KAcSnPbSe4 (I-4m2) | PET-MAD-S 1.6 (machine-learned potential) (remark: doubtful: the cell and its end members may not have kept one structure) | energy relative to the composition-weighted average of KAcPb2Se4 and KAcSn2Se4 in their I4/mmm forms: 0.843 meV atom⁻¹